DFT results

monoclinic hafnium oxide (space group P21/c), strontium dopant on a hafnium site, net spin 1 μB at charge +1 and 0 μB at charge 0, in a metastable form at charge 0
functional: hybrid DFT (HSE06)
remark: from an extrapolated curve; such values missed their lab check
relaxation energy (charge +1, from the geometry of charge 0): 1.09 eV
Huang Rhys factor (charge +1, from the geometry of charge 0): 30